Within RPBE//r2SCAN+rVV10, H2O adsorbed on a full inhibitor layer of CF3COOH (bound by CF3COOH → C2O2F3* + ½ H2; 6.1 per nm²) on clean Cu(111) (slab cell with a surface area of 1.48 nm²) (remark: r2SCAN+rVV10 missed its lab check on layers' densities and losses; includes a rearrangement of the surface) is found to have a molecular adsorption energy (negative if bound) of 0.26 eV.
Within rev-vdW-DF2//r2SCAN+rVV10, tris(tert-butoxy)(hydroxy)silane adsorbed on a full inhibitor layer of butanethiol (bound by BuSH → C4H9S* + ½ H2; 5.7 per nm²), less one molecule per cell, on clean Ru(0001) (slab cell with a surface area of 1.57 nm²) (remark: not checked against measurements) is found to have a molecular adsorption energy (negative if bound) of -0.66 eV.